Computed values

Q: What does AM05 give for SnGe (P63/mmc) (remark: doubtful: it includes the strain energy of another functional's geometry)?
A: The energy of formation is 0.03 eV per atom.

Task: estimate the SCAN result for C₂Ge₂Si₃Sn (No. 6) (remark: doubtful: it includes the strain energy of another functional's geometry).
Answer: energy of formation 0.67 eV per atom